Calculated properties

crystal; space group; method; Re(ε) at 633 nm; imaginary part of the dielectric function at 633 nm
MgIr2Ga intermetallic; Fm-3m; r2SCAN; 3.1; 12
Co3Ni intermetallic; P4/mmm; r2SCAN; -11; 19